When In$_4$Al$_2$NAs$_5$ [Pm] is calculated with DFT-r2SCAN, the calculated band gap is 0.00 eV. We ran DFT-HSE06 on Be$_2$Sn$_2$PAs$_3$ [C2] (+3% biaxial strain in the (001) plane) and found that its calculated band gap is 1.27 eV. When NbIr$_2$Ga [I4/mmm] is calculated with DFT-HSE06, the calculated band gap is 0.00 eV. When TeAsCl [P6$_3$mc] (+1.2% uniaxial strain along [1-100]) is calculated with DFT (LDA), the calculated band gap is 1.10 eV. When HfTa$_2$W$_3$C$_6$ [P4/mmm] is calculated with DFT-HSE06, the calculated band gap is 0.00 eV. When Sc$_3$Hf$_2$AlRh$_6$ [Immm] (-1.2% biaxial strain in the (010) plane) is calculated with r²SCAN+SOC, the calculated band gap is 0.00 eV. We ran DFT-HSE06 on TiRh$_2$Al$_3$ [P4/mmm] (-0.75% biaxial strain in the (001) plane) and found that its calculated band gap is 0.00 eV. When Mo2CrS2Se4 [P3m1] (-2% biaxial strain in the (0001) plane) is calculated with DFT-HSE06 (remark: not the ground state; doubtful: the gap is so narrow that the bands may be crossed or inverted), the calculated band gap is 0.10 eV. We ran DSH on Cl$_3$F [Cmc2$_1$] (at 8 GPa) and found that its calculated band gap is 4.80 eV. When Cd$_2$Be$_2$SSe$_3$ [P3m1] is calculated with evGW@r²SCAN, the calculated band gap is 2.54 eV. When Mg$_2$GaBiO$_6$ [R3] (-3% biaxial strain in the (10-10) plane) is calculated with DFT-HSE06, the calculated band gap is 3.03 eV. When Zn2Al [Cmmm] is calculated with DFT-HSE06, the calculated band gap is 0.00 eV. We ran HISS on YTi3 [P63/mmc] (on the lattice of YZr3) and found that its calculated band gap is 0.00 eV. When IrSnSe [P2$_1$/c] is calculated with DFT-HSE06, the calculated band gap is 0.99 eV. When lutetium orthotantalate [I4$_1$/a] (on the lattice of LuVO4) is calculated with DFT-r2SCAN, the calculated band gap is 4.93 eV. When ordered Si$_{0.5}$Ge$_{0.5}$ [P3m1] (at 3 GPa) is calculated with B3LYP, the calculated band gap is 1.67 eV. Experiment gives Si0.5Ge0.5 (alloy, amorphous) an optical gap of 1.43 eV (film, hydrogenated a-Si,Ge:H, about 50 at.% Ge, magnetron sputtered, Tauc plot). When Ir$_2$CuSn [Fm$\bar{3}$m] is calculated with MS0, the calculated band gap is 0.00 eV. When ordered Na$_{0.5}$K$_{1.5}$S [P$\bar{4}$m2] is calculated with DFT-HSE06, the calculated band gap is 3.21 eV. We ran DFT-PBEsol on Ge6SiC [Pm] and found that its calculated band gap is 0.00 eV. When Cu$_4$Si [I$\bar{4}$2m] is calculated with DFT (LDA), the calculated band gap is 0.00 eV. We ran DFT-r2SCAN on ordered MgSe$_{0.5}$S$_{0.5}$ [P$\bar{4}$m2] (4 + 4 superlattice) and found that its calculated band gap is 3.48 eV. When Sr$_2$MgCrO$_6$ [I4/m] is calculated with DFT-PBEsol, the calculated band gap is 0.36 eV. When ZnIn$_3$AsSe$_4$ [P1] is calculated with DFT-HSE06, the calculated band gap is 1.67 eV. When Sr$_2$InNbO$_6$ [Fm$\bar{3}$m] is calculated with DFT-HSE06, the calculated band gap is 5.25 eV. We ran GW (G0W0@r²SCAN) on MgZnO2 [P4/mmm] (+1% uniaxial strain along [110], other dimensions held) and found that its calculated band gap is 3.80 eV. In experiments on Mg0.5Zn0.5O (alloy), the band gap is 4.5 eV (film). When Al$_6$PAs$_2$Sb$_3$ [P3m1] (-0.75% biaxial strain in the (0001) plane) is calculated with DFT-HSE06, the calculated band gap is 1.03 eV. We ran HISS+SOC on Rb2CdSnCl6 [R-3] and found that its calculated band gap is 3.36 eV. We ran DFT-HSE06 on theta-Al2O3 [C2/m] (+2.4% uniaxial strain along [100], other dimensions held) and found that its calculated band gap is 6.37 eV. Measurements on unstrained Al2O3 (θ, C2/m) find a band gap of 7.4 eV. When MoAl$_2$ [Cmcm] is calculated with PBEsol+DMFT, the calculated band gap is 0.00 eV. Experiment gives MoAl2 (phase not stated) a band gap of 0 eV (metallic, no gap). We ran DFT-r2SCAN on TiO2(B) [C2/m] (+2.25% shear strain between [001] and [010]) and found that its calculated band gap is 3.20 eV. When TiO2 (TiO2 (B), C2/m) is measured, the band gap is 3.0 eV (n-type). We ran r²SCAN+D3(BJ) on zinc selenogallate [P$\bar{4}$2m] and found that its calculated band gap is 1.74 eV. Experiment gives ZnGa2Se4 (phase not stated) a band gap of 2.2 eV (298 K, approximate). When NaNCO [Cmcm] is calculated with HSEsol, the calculated band gap is 6.09 eV.